DFT results

At the one-shot HSE06 on r2SCAN+rVV10 orbitals and geometries level, a free-standing (101) slab of polar orthorhombic (Pca21) ZrO2 with 8 cation layers (c as the polar axis, uptake of 3 H2O per surface in a 37 Å² cell) (remark: this method missed its lab check; it may have no barrier to the lower form; sensitive to the arrangement of H; only metastable; the k-mesh can miss a band edge) shows a bulk-referenced ionization potential of the positively polarized surface of 5.88 eV and an ionisation energy I from bulk Ev at the surface with negative bound charge of 8.37 eV.

At the HSE06 on r2SCAN+rVV10 geometries level, an m-HfO2 (110) slab in vacuum (P21/c, 8 cation layers) (with 3 NH in place of 3 O per face in a 38 Å² surface unit cell) (remark: this method missed its lab check; sensitive to the arrangement of H; the k-mesh can miss a band edge) shows an ionization energy from the bulk VBM averaged over both surfaces of 5.99 eV.

At the r2SCAN+rVV10 level, an m-Hf0.5Zr0.5O2 (101) slab in vacuum (P21/c, 5 cation layers) (Hf and Zr ordered on alternating planes, unpassivated) (remark: the same calculation in HSE06 missed its lab check; the k-mesh can miss a band edge) shows a bulk-based ionization potential (IP) of the surface with higher E_vac of 7.30 eV and an ionization energy from the bulk VBM at the surface with the lower vacuum level of 6.60 eV.